Formula & Symmetry & System & Method & Remark & Computed bandgap [eV] & measured \\
\hline
AgInBr$_2$ & P$\bar{3}$m1, #164 & - & r2SCAN meta-GGA & - & 1.79 & - \\
W$_2$TiRuO$_8$ & P2/m, #10 & under biaxial strain of +2% in the (001) plane & DFT (PBE) & - & 0.00 & - \\
SnSiO4 & P-421m & - & DFT (PBEsol) & - & 2.02 & - \\
boron nitride & P6$_3$/mmc, #194 & NiAs-type starting geometry & GW (G0W0@PBE) & - & 1.94 & BN (hexagonal, P63/mmc): band gap 6.4 eV (approximate) \\
B2 VRu & - & under biaxial strain of -1% in the (001) plane & r2SCAN meta-GGA & - & 0.00 & unstrained VRu (CsCl type, Pm-3m): band gap 0 eV (a metal, no gap) \\
Cu$_3$PS$_2$Se$_2$ & C2, #5 & - & r2SCAN meta-GGA & - & 0.72 & - \\
Zn$_6$O$_4$SeS & P$\bar{3}$m1, #164 & - & RPBE & - & 0.00 & - \\
beta-mercury(I) molybdate & - & +2.4% axial strain along [001] at fixed cross-section & DFT-LDA & - & 1.92 & - \\
perovskite potassium trifluoronickelate & - & - & HSE06 hybrid DFT & doubtful & 0.00 & band gap 6.2 eV (cubic perovskite, approximate value) \\
Pb$_3$ZrTi$_2$O$_9$ & Pmm2, #25 & under biaxial strain of +2% in the (001) plane & HSEsol & - & 3.31 & - \\
rock salt vanadium monohydride & Fm$\bar{3}$m, #225 & - & HSE06 hybrid DFT & - & 0.00 & - \\
MgZnO$_2$ & P4/mmm, #123 & uniaxial strain ε = -3% along [100] & HSE06@PBE & - & 3.61 & Mg0.5Zn0.5O (alloy): band gap 4.5 eV (film, metastable solid solution) \\